First-principles data

Crystal; System; Method; Remark; E(pre-reaction complex) − E(surface) − E(gas-phase reactant) [eV]; Reaction energy with reactants and products at infinite separation [eV]; Reaction energy at the best site found, after byproduct desorption and relative to the separated reactants [eV]; E(adsorbed products before desorption) − E(separated reactants) [eV]; Desorption energy of the gas-phase product [eV]
α-cristobalite SiO2(101) with a single-silanol density of 4.9 nm⁻²; reaction O-H* + Ta(OMe)5 → O-Ta(OMe)4* + MeOH (first ligand exchange), 1.63 nm² cell; rev-vdW-DF2//r²SCAN+rVV10; not checked against measurements; -1.32; -0.79; -1.10; -1.74; 0.96